DFT results

Q: What does ωB97X-D3(BJ) give for the gas-phase abstraction Ir(EtCp)(cod) + OH → Ir(cyclo[C(CHCH3)CHCHCHCH])(cod) + H2O (cod: 1,5-cyclooctadiene)?
A: The Hirshfeld stockholder charge on the first product's iridium atom is 0.19 e, the r_O–H (new bond in product 2) is 0.96 Å, the Mayer bond order of the new O-H bond in the second product is 1.00 and the charge on the oxygen centre in the second product by Hirshfeld partitioning is -0.33 e.

Q: What does ωB97X-D3(BJ) give for the gas-phase abstraction Ir(EtCp)(chd) + H → Ir(cyclo[C(CHCH3)CHCHCHCH])(chd) + H2 (chd: 1,3-cyclohexadiene)?
A: The Hirshfeld stockholder charge on the first product's iridium atom is 0.16 e, the second-product H–H separation for the newly formed bond is 0.76 Å and the Mayer bond order of the newly formed hydrogen–hydrogen bond in the second product is 1.00.